Formula; Symmetry; System; Functional; Remark; Result
AuGe4; No. 68; compare: elements; DFT (PBEsol); -; band gap calculated with the PBEsol functional 0.00 eV
GdCo4B; No. 191; -; r2SCAN meta-GGA; -; K0 160 GPa
Ti4TaOs; No. 156; -; r2SCAN meta-GGA; -; magnetic moment per atom 0.0 μ_B/atom
TiTaSi; No. 69; -; r2SCAN meta-GGA; -; K0 189 GPa
Ho4GaSe3; No. 139; -; r2SCAN+rVV10; -; "second-largest principal plasma energy ħω_p as a fraction of the largest 1; solar absorptance of a flat surface 55 %; daylight transmittance at a film thickness of 10 nm 44 %; LSPR quality factor −ε′/ε″ (λ = 633 nm) 0.00; reflectance at 633 nm 42 %; polarization contrast in reflectance at 633 nm 4 points"
Fe3Ni2; No. 123; -; r2SCAN+rVV10; -; formation energy -0.1 eV per atom
Ho3N2Se; No. 194; -; r2SCAN meta-GGA; -; "G 97 GPa; elastic modulus (E) 236 GPa"
KSi3As3; No. 55; -; G0W0 with the Wannier-Mott model (from r2SCAN); with the binding by the Wannier-Mott model; "computed optical band gap (G0W0-BSE) 2.29 eV; G0W0-BSE energy of the first direct exciton 2.33 eV"
cubic mercury(II) telluride (110); No. 216; -; r2SCAN+rVV10; -; E_surf 0.3 J/m^2
PbNb5Se8; C2/m; -; r2SCAN meta-GGA; -; "G 35 GPa; elastic modulus (E) 91 GPa"
Sc2FeAl4Si2; No. 139; -; r2SCAN meta-GGA; -; formation energy -0.5 eV per atom
UMn (310); No. 227; -; r2SCAN meta-GGA; -; E_surf 2.1 J/m^2
As3Se2; R-3m; (11-26) surface; r2SCAN+rVV10; perhaps lowered by a distortion; E_surf 0.3 J/m^2
SrPdPtAs2; No. 14; -; r2SCAN+rVV10; -; "density 9.07 g/cm^3; E_hull (compound itself excluded from the hull) 77 meV atom⁻¹; E_coh 4.55 eV per atom; electronic density of states at the Fermi level N(EF) 0.46 per eV per atom"
NiMnO2F2; P2/c; (22-1) surface; r2SCAN+U; -; E_surf 1.1 J/m^2
BaSi6N8; No. 44; temperature: 300, mass of: Ba, mass: 87.6; Boltzmann equation in the hybrid HSE06, with Ba's mass set to 87.6; -; "direction-averaged lattice thermal conductivity κ_lat at 300 K from the HSE06 phonon BTE with one element's atomic mass altered 23.60 W m-1 K-1; directionally averaged lattice thermal conductivity of the isotopically pure crystal at 300 K from the Boltzmann transport equation using HSE06, with an altered atomic mass for one element 24.01 W m-1 K-1; phonon ⟨Γ/ω⟩ at 300 K (HSE06, BTE, modified mass for one element) 0.57 %; wave-like tunneling fraction of κL at 300 K from the HSE06 Boltzmann transport equation with one element's atomic mass altered 1.35 %; proportion of heat-carrying phonon scattering due to 4-phonon interactions at 300 K (Peierls-Boltzmann equation, HSE06 hybrid functional, one element assigned a different mass) 5.6 %; phonon mean free path at 50% cumulative lattice thermal conductivity at 300 K (BTE, HSE06, one element's mass changed) 49.7 nm"